{"compound": "Sr2CuO2Cl2", "space_group": "No. 139", "system": "S dopant on a Cl site, 1 of 10 replaced", "method": "DFT-r2SCAN", "DOS near E_F (about ±0.4 eV) [states/eV per atom]": 0.155}